DFT results

Compound & Symmetry & Case & Theory & Remark & Result \\
\hline
cubic Y2O3 & Ia-3 & Co migration by the interstitial mechanism, path: the lowest for long-range travel, charge +1 & PBEsol & the supercell may bias an open shell's anisotropy; not checked against measurements & minimum ∂E$_{m}$/∂ε$_{biax}$ over orientations, (001) plane, tensile strain positive -42 meV/%; maximum ∂E$_{m}$/∂ε$_{biax}$ over orientations, (001) plane, tensile strain positive 14 meV/%; minimum strain derivative of the migration barrier over orientations, uniaxial stress along [110] (tensile strain positive) -56 meV/%; maximum strain derivative of the migration barrier over orientations, uniaxial stress along [110] (tensile strain positive) 55 meV/% \\
indium zinc oxide (amorphous, 5 In per 1 Zn) & - & In atom (bonded to 6 O at 2.07 to 2.31 Å), defect-free quenched configuration #3 & r2SCAN with semicore states & such values missed their lab check, which had only other elements; a learned potential made the glass & QCC C_Q for In-115 -242 MHz \\
TiSi2 & Cmcm & interstitial Li & RPBE on r2SCAN geometries & not checked against measurements & dissolution energy of Li, referenced to bulk Li 1.95 eV \\
wurtzite cadmium(II) selenide & - & point defect Te$_{Se}$, growth conditions chosen to minimise the dopant's formation energy, chemical potentials of -1.03 eV (Te) and -1.45 eV (Se) referenced to the elements & r2SCAN+rVV10 with HSE06 band edges & not checked against measurements & E$_{form}$ at the VBM (q = +2) 0.70 eV; E$_{form}$ at the VBM (q = 0) 0.10 eV; formation energy with the Fermi level at midgap 0.10 eV \\